First-principles data

a single W adatom on Ru(0001) with Ti in a quarter of its top layer was studied in r²SCAN+rVV10 (remark: this method missed its lab check on metal adatoms; the added element's arrangement is assumed), where its adatom binding energy relative to the free atom (negative = bound) equals -7.382 eV. Within ωB97M-V/SMD//B3LYP-D4, the third intermediate of the wet etch of SiO2 by aqueous OH⁻, for cleavage of the Si-O bond of the cluster SiF3-OSi(OH)3 (6 further explicit waters, etchant at 1 mol/L, associative path; at this point: adduct) is found to have a Wiberg index of the scissile Si–O bond to the leaving group of 0.58, a charge of the central Si in Knizia's intrinsic atomic orbital scheme of 1.93 e and an intrinsic atomic orbital (IAO) charge of the departing oxygen of -1.04 e. Co-vacancy-assisted migration of Co-site In in α-Co (path: the lowest for long-range travel) was studied in RPBE (remark: a rival form or path lies close; this method missed its lab check), where its minimum eigenvalue of ΔPij = Pij(saddle) − ⟨Pij(ground state)⟩, averaged over orientations, P being the elastic dipole tensor (positive for expansion) equals -2.1 eV, its middle principal value of the elastic dipole difference between the transition state and the orientational average of the ground state, positive for expansion equals 3.5 eV and its highest principal value of the activation elastic dipole tensor (saddle point minus orientation-averaged ground state, positive for expansion) equals 6.2 eV. the reaction Ti(CH3CH(CH2)O)(CH3CH(CH3)O)* → Ti(CH3CH(CH3)O)* + CH3CH(CH2)O* on Si/Ti-terminated Ti5Si3(0001) was studied in harmonic transition-state theory on RPBE//rev-vdW-DF2 (remark: the program warned about an electronic state), where its log10 of the rate constant of the forward reaction in s⁻¹ at 200 °C equals -2.5, its log10 of the rate constant of the forward reaction in s⁻¹ at 300 °C equals 0.3, its log10 of the rate constant of the forward reaction in s⁻¹ at 400 °C equals 2.3 and its log10 of the reverse reaction rate per site in s⁻¹ at unit coverages and 300 °C equals 4.6. Within rev-vdW-DF2, gaseous FeC8H28N2Si4, the monomer of Fe2(C4H14NSi2)4 (C4H14NSi2 has SMILES C[SiH](C)[N-][SiH](C)C) (from the P-1 polymorph, 1 formula unit per primitive cell) (remark: the crystal's bond lengths may be wrong, to judge by measurements) is found to have a lowest harmonic frequency ω_min of 11 1/cm. Within PBEsol on HSE06 geometries, N on O's site next to interstitial H in MgO [Fm-3m] (charge -1, spin 1/2, about Cs symmetry, nucleus: N with 6 Mg at 2.03 to 2.06 Å, part of the defect, 3.43 Å from the atom with the most spin) (remark: this charge is never the stable one) is found to have an isotropic hyperfine parameter A_iso of ¹⁴N of -0.14 MHz, a ¹⁴N dipolar HFCC A_dip (A∥ = A_iso + 2A_dip) of 0.08 MHz, a ¹⁴N NQCC of -0.04 MHz and an atomic spin population (Voronoi partitioning) of -0.001 electrons. the aqueous reaction Zn(OH)(H2O)2-OIn(OH)2(H2O) + H3PO4 (Zn-O scission, cluster model of In, Ga, Zn or Sn oxide, e.g. IGZO, ITO) (extra explicit H2O: 3, etchant: 1 mol/L, path: alternative to lowest found, mechanism: metal binds incoming group first) was studied in LC-ωPBE-D3(BJ)/SMD//B3LYP-D4 (remark: this method missed its lab check; the metal has fewer neighbors than in many solids, so may react far more easily than its film; the metal may hold too few waters; ωB97M-V's barriers on metals are below measured ones; forms with a further bridge, which can be much lower, were left out), where its Gibbs free energy of activation ΔG‡ at 25 °C for the greatest climb from the reactants or any previously reached minimum equals 31.5 kJ/mol. One impact of a neutral 25 eV Ne atom on clean Si(100)-p(2×2) (buckled dimers) + 13.5 F/nm² (normal incidence at 0 K, aimed 0.1 Å off the highest Si, the path missing an F 0.8 Å above the top by 1.30 Å and a second F 0.6 Å above the top by 1.50 Å) was studied in r²SCAN molecular dynamics (remark: one trajectory, not a mean), where its max. Ne depth relative to the highest host atom (positive below, negative above) equals -1.06 Å, its r_min(projectile–F) over the trajectory equals 1.56 Å, its r_min(projectile–Si) over the trajectory equals 1.20 Å, its largest kinetic energy acquired by a recoiling Si atom of the target equals 8.14 eV and its largest kinetic energy acquired by a recoiling F atom of the target equals 3.25 eV. Within PBEsol on HSE06 geometries, an O vacancy (charge 0; 5.6 Å into the amorphous SiO2 from the interface; nearest its centre are Si at 1.3 Å, Si at 1.3 Å and O at 2.3 Å) in a stack of SiO2 on Si0.75Ge0.25(001) biaxially strained to the Si lattice constant (remark: atoms' shifts narrowly missed their lab check; one small model of the interface; the alloy is an ordered stand-in) is found to have an initial-state Si 2p core-electron binding energy shift (ΔCEBE) induced by the defect on one atom lying 3.8 Å from its centre, the lower in value of 2 classes at that radius of 0.00 eV, an initial-state ΔBE(Si 2p) due to the defect (single atom, higher ΔBE of 2 site types 3.8 Å from defect center) of 0.09 eV, a change in initial-state O 1s binding energy caused by the defect at one atom 3.8 Å from its centre of 0.00 eV, a change in initial-state Si 2p binding energy caused by the defect at one atom 3.9 Å from its centre of 0.08 eV, a change in initial-state O 1s binding energy caused by the defect at one atom 3.9 Å from its centre of 0.02 eV and a change in initial-state O 1s binding energy caused by the defect at one atom 4.0 Å from its centre of -0.01 eV. Within r2SCAN meta-GGA, Cl_i in low-density a-InGaZnO4 (ρ = 5.24 g/cm³) (at a site where it rests at charge -1 as a chloride ion, with Cl bonded to In at 2.60 Å, Fermi level at the conduction band minimum, against ½Cl2) (remark: a learned potential made the glass; not checked against measurements; one site in one model) is found to have a formation energy in charge state -1 of -1.31 eV. Within HSE06//r²SCAN+rVV10, diamond(111), with one H on each top C atom, after adsorbing 4.6 H per nm² (0.88 nm² slab cell) (remark: a rebuilt layer, which a real surface needn't reach; r2SCAN+rVV10 missed its lab check on level shifts) is found to have an energy of the highest occupied electronic state in the slab's upper half, with the vacuum level at zero of -4.29 eV and an E_CBM − E_vac for the slab's top half of -0.74 eV. Within LAK on r²SCAN geometries, Ce_Zn-doped Zn2SnO4 (P4122) at 6.25% site fraction, 1.5×10²¹ Ce/cm³ (r2SCAN cell dimensions of the dopant-free crystal, periodic neutral dopants on 4-coordinate sites with O ligands, local point group 2, spin-orbit effects excluded) (remark: not checked against measurements) is found to have a band velocity at EF normalised to the undoped value after correction for band folding by the dopant array of 0.97, a spectral weight of the unfolded band at the Fermi surface of 88 %, a relative Ce weight in the band's Fermi-surface states of 4.4 % and a replaced-atom character of the undoped band at the Fermi surface of 2.0 %. Within binary-encounter-Bethe (BEB) theory on G0W0 levels//ωB97X-D3(BJ), gaseous GeCl2(C2H4) (name: dichloro(ethylene)germanium) (remark: this method missed its lab check) is found to have a total electron ionization (EI) cross-section maximum of 16.4 Å². the reaction CH3O* → CH3* + O* on Rh(100) was studied in harmonic transition-state theory on rev-vdW-DF2 (remark: this method missed its lab check on barriers), where its log10 of the rate constant of the forward reaction in s⁻¹ at 200 °C equals -1.4, its log10 of the rate constant of the forward reaction in s⁻¹ at 300 °C equals 1.2, its log10 of the rate constant of the forward reaction in s⁻¹ at 400 °C equals 3.0 and its log10 of the reverse reaction rate per site in s⁻¹ at unit coverages and 300 °C equals -1.6. Within optB88-vdW//rev-vdW-DF2, Al(C2H5)2Cl* dissociating to Al(C2H5)Cl* + C2H5* on Al/Cu-terminated η2 CuAl(001) in the b < c < a axis convention (remark: this method puts whole depositions too far uphill) is found to have a reaction energy relative to isolated adsorbed species, without coadsorbate interactions of -0.26 eV. Within r2SCAN meta-GGA, an In atom (bonded to 5 O; to 6 O without the defect; 3.60 Å from the defect) at interstitial H (charge -1; as H on metal; nearest metals Ga at 1.7 Å, In at 1.9 Å, Ga at 3.1 Å, Ga at 3.2 Å and In at 3.2 Å) in indium gallium oxide (amorphous, 1 In per 2 Ga) (remark: such values missed their lab check, which had only other elements; a learned potential made the glass; usually not the lowest form at this charge; includes a lasting rearrangement of the glass) is found to have a ¹¹⁵In NQCC (C_Q) of 322 MHz and a quadrupolar asymmetry parameter ηQ of 0.81. AlN, layered hexagonal, buckling suppressed by constraint, cation-site dopants Be (12.5%) and Ti (12.5%) (σ = 0, single SQS configuration, Al36Be6Ti6N48) was studied in r2SCAN meta-GGA (remark: not checked against measurements), where its a lattice parameter equals 3.273 Å and its c lattice parameter equals 4.196 Å. Within r2SCAN meta-GGA, an O atom (neighbours Ga at 1.88 Å (which has 5 O), Zn at 2.07 Å (5 O), In at 2.08 Å (5 O), Zn at 2.27 Å (5 O); 3.16 Å from the defect) at an O vacancy (charge +2; the missing O was bonded to 3 In; nearest metals In at 2.5 Å, In at 2.6 Å, In at 3.0 Å, Zn at 3.2 Å and Zn at 3.4 Å) in amorphous 3:1:2 indium-gallium-zinc oxide (remark: such values missed their lab check; a learned potential made the glass) is found to have a ¹⁷O quadrupole coupling constant (C_Q) of 3.48 MHz and a quadrupolar asymmetry parameter ηQ of 0.81. A recoiling Se atom in WSe2 (2H polytype, bonded to 3 W, 150-atom cell at 0 K, at r2SCAN+rVV10's lattice, kicked about 3° off the line of one of its bonds, away from that neighbour, 98° from pointing at a bonded neighbour, 133° from the c axis, on a line that passes 2.3 Å from the Se atom 3.0 Å ahead, one trajectory after a recoil of 10.9 eV) was studied in r2SCAN meta-GGA (remark: not checked against measurements), where its excess energy of the relaxed damaged cell over the undamaged cell equals 6.85 eV. an isolated slab with 6 metal-atom layers built from bulk P42/nmc ZrO2 in the (101) orientation (indexed on a 3.6 × 3.6 × 5.2 Å cell, with 2 H2O taken up on each face, doped with 1 Si for Zr per 45 Å² cell, dopants in the middle layers) was studied in r²SCAN+rVV10 (remark: not checked against measurements), where its average change in bond vectors upon doping, cation layer 1 counted inward from the surface, mean over both sides equals 0.05 Å, its average change in bond vectors upon doping, cation layer 2 counted inward from the surface, mean over both sides equals 0.12 Å and its average change in bond vectors upon doping, cation layer 3 counted inward from the surface, mean over both sides equals 0.23 Å. Within r²SCAN molecular dynamics, one impact of a neutral 50 eV Ar atom on reconstructed β-Si3N4(0001) surface, free of adsorbates (55° off-normal incidence, trajectory 0.82 Å from N 0.5 Å beneath the top and 1.53 Å from Si 1.9 Å beneath the top, 0 K substrate, depths referenced to the uppermost host atom, positive downward, negative above it) (remark: one trajectory, not a mean) is found to have a distance between the projectile and the closest atom at time 25.9 fs of 2.45 Å, a distance between the projectile and the closest atom at time 30.2 fs of 1.90 Å, a distance between the projectile and the closest atom at time 42.1 fs of 1.60 Å, a distance between the projectile and the closest atom at time 43.4 fs of 1.55 Å, a distance between the projectile and the closest atom at time 56.7 fs of 2.25 Å and a distance between the projectile and the closest atom at time 87.2 fs of 3.06 Å. Cd incorporated on the Zn sublattice in magnesium zinc selenide (MgZn7Se8) [F-43m, cubic] (atomically ordered alloy, substitution at the 4b Wyckoff site, 4 neighbouring Se atoms, average site–Se distance 2.47 Å) was studied in DD-RSH-CAM, where its Cd–Se nearest-neighbour bond length for charge 0 equals 2.59 Å and its displacement of Cd from the lattice site in charge state 0 equals 0.02 Å. Within LAK on r²SCAN geometries, 3C-SiC (F-43m) with Tl on 1.56% of the Si sites (7.6×10²⁰ cm⁻³) (periodic array of neutral dopants, at the undoped r2SCAN lattice, no spin-orbit coupling) (remark: not checked against measurements) is found to have a total moment μ_tot per dopant of 0.99 μ_B, a magnetic moment of the thallium atom of 0.08 μ_B and a magnetization on the sites adjacent to Tl of 0.29 μ_B. Within r²SCAN+rVV10, interstitial Au in trigonal Te [P3121] is found to have a Q_Bader(Au), q = +1 of -0.23 e.